DFT results

KNbI3Cl3 (#160) by r2SCAN+rVV10 shifted to the HSE06 gap -> long-wavelength index of refraction 2.34, ε∞ 5.46, n at 589 nm 1.93, zero-frequency electronic birefringence Δn(0) 0.187, 589 nm birefringence 1.254, photon energy hν at the 1 per micron onset of direct absorption 1.45 eV
β-Na2PO3F by r2SCAN shifted to the HSE06 gap -> long-wavelength index of refraction 1.48, ε∞ 2.19, n at 589 nm 1.49, zero-frequency electronic birefringence Δn(0) 0.023, 589 nm birefringence 0.024, Abbe value 81
AgCuF4 (#15) by r2SCAN shifted to the HSE06 gap -> long-wavelength index of refraction 2.90, ε∞ 8.38, n at 589 nm 1.23, zero-frequency electronic birefringence Δn(0) 0.579, 589 nm birefringence 1.693, photon energy hν at the 1 per micron onset of direct absorption 1.31 eV
LiBi3O4I2 (#38) by r2SCAN shifted to the HSE06 gap+SOC -> long-wavelength index of refraction 2.51, ε∞ 6.28, n at 589 nm 2.75, zero-frequency electronic birefringence Δn(0) 0.164, 589 nm birefringence 0.266, photon energy hν at the 1 per micron onset of direct absorption 2.30 eV
Ga2TeSe2 (Cc) by r2SCAN+rVV10 shifted to the HSE06 gap -> long-wavelength index of refraction 2.77, ε∞ 7.67, n at 589 nm 3.13, zero-frequency electronic birefringence Δn(0) 0.073, 589 nm birefringence 0.157, photon energy hν at the 1 per micron onset of direct absorption 2.04 eV
Na4Y3VO8 (C2/m) by r2SCAN+U shifted to the HSE06 gap -> long-wavelength index of refraction 1.82, ε∞ 3.29, n at 589 nm 1.84, zero-frequency electronic birefringence Δn(0) 0.112, 589 nm birefringence 0.122, Abbe value 40
RbAgS3 (C2/c) by r2SCAN+rVV10 shifted to the HSE06 gap -> long-wavelength index of refraction 2.33, ε∞ 5.45, n at 589 nm 2.57, zero-frequency electronic birefringence Δn(0) 0.540, 589 nm birefringence 0.741, photon energy hν at the 1 per micron onset of direct absorption 2.42 eV
C5H6O4Zn (#13) by r2SCAN+rVV10 shifted to the HSE06 gap -> long-wavelength index of refraction 1.61, ε∞ 2.61, n at 589 nm 1.63, zero-frequency electronic birefringence Δn(0) 0.091, 589 nm birefringence 0.095, Abbe value 62
CaScBO4 (#11) by r2SCAN shifted to the HSE06 gap -> long-wavelength index of refraction 1.86, ε∞ 3.45, n at 589 nm 1.88, zero-frequency electronic birefringence Δn(0) 0.062, 589 nm birefringence 0.063, Abbe value 50
SrNiF5 (#14) by r2SCAN+U shifted to the HSE06 gap -> long-wavelength index of refraction 1.62, ε∞ 2.64, n at 589 nm 1.65, zero-frequency electronic birefringence Δn(0) 0.111, 589 nm birefringence 0.123, Abbe value 29
C19H16F4O (P-1) by r2SCAN+rVV10 shifted to the HSE06 gap -> long-wavelength index of refraction 1.80, ε∞ 3.26, n at 589 nm 1.90, zero-frequency electronic birefringence Δn(0) 0.633, 589 nm birefringence 0.820, photon energy hν at the 1 per micron onset of direct absorption 3.57 eV
Na3Mg2SbSe6 (#12) by r2SCAN shifted to the HSE06 gap -> long-wavelength index of refraction 2.61, ε∞ 6.82, n at 589 nm 2.63, zero-frequency electronic birefringence Δn(0) 0.246, 589 nm birefringence 0.246, photon energy hν at the 1 per micron onset of direct absorption 1.33 eV
Na3Y2USe6 (C2/m) by r2SCAN+rVV10 shifted to the HSE06 gap -> long-wavelength index of refraction 2.49, ε∞ 6.22, n at 589 nm 2.17, zero-frequency electronic birefringence Δn(0) 0.299, 589 nm birefringence 0.156, photon energy hν at the 1 per micron onset of direct absorption 1.16 eV
PbTcO4Cl (#31) by r2SCAN shifted to the HSE06 gap -> long-wavelength index of refraction 2.23, ε∞ 4.96, n at 589 nm 2.33, zero-frequency electronic birefringence Δn(0) 0.050, 589 nm birefringence 0.065, Abbe value 16
HgBeO2 (I-42d) by r2SCAN shifted to the HSE06 gap -> long-wavelength index of refraction 2.35, ε∞ 5.51, n at 589 nm 2.62, zero-frequency electronic birefringence Δn(0) 0.150, 589 nm birefringence 0.382, photon energy hν at the 1 per micron onset of direct absorption 1.70 eV
K4ZnAs2 (#166) by r2SCAN+rVV10 shifted to the HSE06 gap -> long-wavelength index of refraction 2.27, ε∞ 5.14, n at 589 nm 2.72, zero-frequency electronic birefringence Δn(0) 0.514, 589 nm birefringence 0.803, photon energy hν at the 1 per micron onset of direct absorption 2.16 eV
Na3MnTi2S6 (P-1) by r2SCAN shifted to the HSE06 gap -> long-wavelength index of refraction 2.81, ε∞ 7.90, n at 589 nm 2.81, zero-frequency electronic birefringence Δn(0) 0.656, 589 nm birefringence 0.335, photon energy hν at the 1 per micron onset of direct absorption 1.47 eV
perovskite CrPuO3 by r2SCAN+U shifted to the HSE06 gap -> long-wavelength index of refraction 2.27, ε∞ 5.17, n at 589 nm 2.37, zero-frequency electronic birefringence Δn(0) 0.031, 589 nm birefringence 0.039, photon energy hν at the 1 per micron onset of direct absorption 2.82 eV
C8H15ClN2O (#2) by r2SCAN+rVV10 shifted to the HSE06 gap -> long-wavelength index of refraction 1.64, ε∞ 2.70, n at 589 nm 1.66, zero-frequency electronic birefringence Δn(0) 0.139, 589 nm birefringence 0.151, Abbe value 44
YAlCO (R-3m) by r2SCAN shifted to the HSE06 gap -> long-wavelength index of refraction 2.66, ε∞ 7.06, n at 589 nm 3.18, zero-frequency electronic birefringence Δn(0) 0.203, 589 nm birefringence 0.448, photon energy hν at the 1 per micron onset of direct absorption 1.97 eV
InGeNbO6 (#102) by r2SCAN shifted to the HSE06 gap -> long-wavelength index of refraction 2.12, ε∞ 4.48, n at 589 nm 2.17, zero-frequency electronic birefringence Δn(0) 0.080, 589 nm birefringence 0.080, Abbe value 28
LiTlPdO4 (Imma) by r2SCAN shifted to the HSE06 gap -> long-wavelength index of refraction 2.34, ε∞ 5.49, n at 589 nm 2.49, zero-frequency electronic birefringence Δn(0) 0.148, 589 nm birefringence 0.179, photon energy hν at the 1 per micron onset of direct absorption 3.11 eV
RbPbTiCl6 (#1) by r2SCAN+U+rVV10 shifted to the HSE06 gap -> long-wavelength index of refraction 1.91, ε∞ 3.66, n at 589 nm 1.97, zero-frequency electronic birefringence Δn(0) 0.080, 589 nm birefringence 0.095, photon energy hν at the 1 per micron onset of direct absorption 2.87 eV
ordered BaHf0.5Ti0.5S3 (#225) by r2SCAN shifted to the HSE06 gap -> long-wavelength index of refraction 3.18, ε∞ 10.1, n at 589 nm 3.36, photon energy hν at the 1 per micron onset of direct absorption 1.21 eV, calculated blueshift of the absorption onset from the bandgap 0.41 eV, photon energy hν at the 10 per micron onset of direct absorption 1.59 eV
RbSn3As3 (#62) by r2SCAN+rVV10 shifted to the HSE06 gap -> long-wavelength index of refraction 3.51, ε∞ 12.3, n at 589 nm 4.47, zero-frequency electronic birefringence Δn(0) 0.168, 589 nm birefringence 1.278, photon energy hν at the 1 per micron onset of direct absorption 1.27 eV
NiSbF5 (P-1) by r2SCAN+U shifted to the HSE06 gap -> long-wavelength index of refraction 1.65, ε∞ 2.71, n at 589 nm 1.67, zero-frequency electronic birefringence Δn(0) 0.104, 589 nm birefringence 0.111, Abbe value 40
Cs3PbCd2Br9 (P-3m1) by r2SCAN+rVV10 shifted to the HSE06 gap -> long-wavelength index of refraction 1.96, ε∞ 3.85, n at 589 nm 2.05, zero-frequency electronic birefringence Δn(0) 0.008, 589 nm birefringence 0.012, photon energy hν at the 1 per micron onset of direct absorption 3.35 eV
RbBBr4 (#63) by r2SCAN+rVV10 shifted to the HSE06 gap -> long-wavelength index of refraction 1.71, ε∞ 2.93, n at 589 nm 1.74, zero-frequency electronic birefringence Δn(0) 0.011, 589 nm birefringence 0.011, Abbe value 40
MnSbS2Cl (#62) by r2SCAN+rVV10 shifted to the HSE06 gap -> long-wavelength index of refraction 2.77, ε∞ 7.70, n at 589 nm 3.05, zero-frequency electronic birefringence Δn(0) 0.269, 589 nm birefringence 0.379, photon energy hν at the 1 per micron onset of direct absorption 2.84 eV
Rb3LiCr2O8 (P-3m1) by r2SCAN shifted to the HSE06 gap -> long-wavelength index of refraction 1.87, ε∞ 3.51, n at 589 nm 1.93, zero-frequency electronic birefringence Δn(0) 0.026, 589 nm birefringence 0.028, Abbe value 20
In2GeF6 (#164) by r2SCAN shifted to the HSE06 gap -> long-wavelength index of refraction 1.81, ε∞ 3.27, n at 589 nm 1.86, zero-frequency electronic birefringence Δn(0) 0.028, 589 nm birefringence 0.033, Abbe value 20
C8H16B2CaN4 (Ccce) by r2SCAN+rVV10 shifted to the HSE06 gap -> long-wavelength index of refraction 1.68, ε∞ 2.82, n at 589 nm 1.71, zero-frequency electronic birefringence Δn(0) 0.071, 589 nm birefringence 0.075, Abbe value 26